Simulation summary

[r2SCAN+rVV10] trigonal Nb2 S1 Se7 W2 in P3m1: calculated energy band gap = 0.00 eV
[optB88-vdW] Li3P in Pm-3n: calculated energy band gap = 1.23 eV
[r2SCAN+SOC] tetragonal Al4 Ir1 Si2 Sr1 in P4/mmm: calculated energy band gap = 0.00 eV
[HSE06+D3(BJ)] Hf2Ti2SSe7 in P3m1, +1% biaxial strain in the (0001) plane: calculated energy band gap = 0.28 eV
[HSE12+SOC] TaNb2Mo5 in I4/mmm, -0.5% biaxial strain in the (001) plane: calculated energy band gap = 0.00 eV
[r2SCAN+rVV10] tetragonal Mg3 Rh4 Ti1 in P4/mmm: calculated energy band gap = 0.00 eV
[HSE06] cubic Ag1 Hf2 Mo1 in Fm-3m: calculated energy band gap = 0.00 eV
[HSE06] monoclinic Ni1 Si1 Zr1 in C2/m: calculated energy band gap = 0.00 eV
[HSE06] Pb2ZnSSe2 in Imm2: calculated energy band gap = 0.27 eV
[HSE06+D3(BJ)] rhombohedral S5 Se1 Ti3 in R3: calculated energy band gap = 0.25 eV
[TM] Tl2Ga2S3Te in P3m1, at 2 GPa: calculated energy band gap = 0.24 eV
[rVV10] Si2Te in Cmcm, at 2 GPa: calculated energy band gap = 0.00 eV